r2SCAN meta-GGA predicts that Ge2SiC3 (Cmc2_1) has an electron mass in the lightest direction of 0.21 mₑ, an electron mass in the heaviest direction of 0.86 mₑ, a density-of-states mass of the electrons of 0.90 mₑ, an electrons' distance to the next band at their edge of 1.97 eV, an electrons' least distance to the next band, among the states near their edge of 0.08 eV and a hole mass in the lightest direction of 0.75 mₑ. Boltzmann equation in PET-MAD, on a structure that the potential relaxed and DFT didn't gives PdCsTe2 (Cmce) (temperature: 300) a share of the lattice thermal conductivity that is tunnelling between modes at 300 K by the Boltzmann equation in a learned potential of 44 %, a share of the heat-carrying phonons' scattering that is by four-phonon collisions at 300 K by the Boltzmann equation in a learned potential of 12 %, a free path beyond which half of the heat is carried at 300 K by the Boltzmann equation in a learned potential of 3.2 nm, a lattice thermal conductivity along a at 300 K by the Boltzmann equation in a learned potential of 0.17 W/(m K), a lattice thermal conductivity along b at 300 K by the Boltzmann equation in a learned potential of 0.24 W/(m K) and a lattice thermal conductivity along c at 300 K by the Boltzmann equation in a learned potential of 0.28 W/(m K). r2SCAN+rVV10 gives Rb2(N3)Cl (C2/m) a formation energy of -0.89 eV per atom. r2SCAN+D4 predicts that AlTe6I3 (R-3c) has a density-of-states mass of the electrons of 1.22 mₑ, an electrons' least distance to the next band, among the states near their edge of 0.12 eV, an electron mass in the lightest direction of 0.38 mₑ, an electron mass in the heaviest direction of 0.80 mₑ, an electrons' distance to the next band at their edge of 0.24 eV and a density-of-states mass of the holes of 2.02 mₑ.